{"formula": "wurtzite GaN", "sg": "P63mc", "case": "Ca on Ga's site next to Mn on Ga's site, charge 0, spin 3/2, about Cs symmetry, nucleus: Mn with 4 N at 1.77 to 1.93 Å, part of the defect and with the most spin", "xc": "HSE06", "remark": "transition-metal guests' couplings missed their lab check; the orbital term is left out, and may be large", "⁵⁵Mn isotropic hyperfine coupling constant [MHz]": -86.6, "⁵⁵Mn anisotropic hyperfine coupling b (A∥ = a + 2b) [MHz]": -42.1}